DFT results

| Compound | Symmetry | System | Method | Remark | Result | experiment |
|---|---|---|---|---|---|---|
| AlZn | P-6m2 | Ag substituting for Al, 1 in 18 | PBEsol | doubtful | average DOS within approximately ±0.4 eV of the Fermi level 0.334 states/eV per atom | - |
| AlF3 | Pm-3m | - | PBEsol | - | unit-cell parameter a 3.614 angstrom | - |
| TiGeSi | Fdd2 | (100) surface, 3.7 Å film | r2SCAN | - | average DOS within approximately ±0.4 eV of the Fermi level 0.627 states/eV per atom | - |
| TiCoNi2Al2(010) slab | Amm2, orthorhombic | 6.1 Å thin film | r2SCAN | doubtful: the cell's symmetry or starting geometry may have kept it from a lower structure | surface formation energy 2.00 J/m^2 | - |
| LaBiAl2O6(100) slab | I-42m, tetragonal | 8.1 Å thin film | LDA | - | calculated band gap Eg 2.15 eV | - |
| TaNb2N3 | R32, rhombohedral | - | MACE-MPA-0 (machine-learned potential) | - | bulk modulus K 407 GPa | - |
| HfO2 | P42/nmc | La substituting for Hf, 1 in 8 | AM05 | - | net spin magnetization integrated over the cell 1 μ_B; largest single-site spin moment (m_max) 0.094 μ_B | - |
| ZrNbO4 | P-4m2, tetragonal | neutral O vacancy (4-fold site), 24 atoms/cell | r2SCAN | - | largest displacement of a host atom 0.453 angstrom | - |
| hexagonal GaTe | - | nanosheet, 2-layer stack | LDA | - | E_vac − E_VBM 5.03 eV | GaTe (C2/m): ionisation energy = 4.95 eV |
| ZnSe | - | - | PBE+D4 | doubtful: it includes the strain energy of another functional's geometry | formation energy per atom -0.67 eV per atom | formation enthalpy = -170.3 kJ/mol |
| Pb4S2SeTe | R3m, rhombohedral | neutral antisite S on the Se sublattice, (0001)-oriented, in-plane biaxial strain of -2%, supercell size 32 atoms | B3LYP | - | calculated largest energy gap near the Fermi level 1.174 eV; calculated E_LUMO − E_HOMO 1.174 eV | - |
| HfTiC | Cmmm | (010) surface, 3.8 Å film | PBEsol | - | surface formation energy 2.73 J/m^2 | - |
| MoVS2Te2 | P-6m2 | In substituting for Mo, 1 in 4 | r2SCAN | - | average DOS within approximately ±0.4 eV of the Fermi level 0.413 states/eV per atom; near-EF spin polarization -18.18 %; net spin magnetization integrated over the cell 4.827 μ_B; largest single-site spin moment (m_max) 1.227 μ_B | - |
| 1T-SnSe2 | P-3m1 | sheet, 2 layers | r2SCAN | - | E_vac − E_VBM 6.26 eV | - |
| HfZrTiGeO8 | I-4, tetragonal | - | SevenNet-0 (machine-learned potential) | - | atomic volume 10.8 Å3/atom | - |
| Ca2ZrTiO6 | Fm-3m | - | r2SCAN | - | formation energy per atom -3.44 eV per atom | - |
| Sr2H3I | P-3m1, trigonal | substitutional Te on the I site, site fraction 1/4 | PBE+D3 | doubtful: it includes the strain energy of another functional's geometry | ΔE_sub 1.75 eV | - |
| ordered ZnS0.5Se0.5 | Pmc2_1, orthorhombic | - | PBE0@PBE | - | calculated minimum direct energy gap 3.342 eV | - |
| 3R-WS2 | - | nanosheet, 2-layer stack | LDA | - | calculated minimum direct energy gap 1.867 eV | bulk WS2 (3R, R3m): smallest direct gap = 2.06 eV (77 K, A exciton transition energy, exciton binding not added) |
| ordered CsBr0.5I0.5(110) slab | P4/mmm, tetragonal | 15.5 Å thin film | WC | doubtful: it includes the strain energy of another functional's geometry | surface formation energy 0.13 J/m^2 | - |
| ilmenite-type MgSnO3 | R-3 | (0001) surface, 9.3 Å film | PBE | doubtful: it includes the strain energy of another functional's geometry | surface formation energy 0.99 J/m^2 | - |
| Ga2AlAs2Sb | I-4m2, tetragonal | - | PBE | - | second-order elastic constant C33 87.79 GPa; second-order elastic constant C44 43.44 GPa; Poisson's ratio (Voigt–Reuss–Hill average) 0.240; Vickers hardness predicted by an empirical model 5.333 GPa; longitudinal wave speed cL in a polycrystal 4.678 km/s; transverse elastic wave velocity in the polycrystal 2.738 km/s | - |
| B20 CoSi | P2_13, cubic | neutral antisite Si on the Co sublattice, 32 atoms/cell | PBE | doubtful | net spin magnetization integrated over the cell 0.250 μ_B; largest single-site spin moment (m_max) 0.020 μ_B | - |
| Sb4S3SeTe2 | Pm, monoclinic | nanosheet, 2-layer stack | r2SCAN+D4 | - | calculated band gap Eg 0.58 eV | - |